DFT results

## Mo(110) surface with a 1/2 ML (2×1) oxygen overlayer in threefold sites, surface Mo atom (bonded to O and 10 Mo, and to Cl of the adsorbate; 1.1 Å below the adsorbate-free surface's top heavy atom; one of 2 alike) beside the adsorbed product of the step MoO2Cl2 → MoO2Cl* + Cl*, surface coverage 0.89 nm⁻²
RPBE ΔSCF on r2SCAN+rVV10 geometries results
remark: its lab check passed, but had no case like this; the product may have lower forms
core-level Mo 3d5/2 binding energy (from the Fermi level, calibrated to one measured line): 228.04 eV
core-level Mo 3d5/2 binding-energy shift (relative to the substrate's own line): 0.15 eV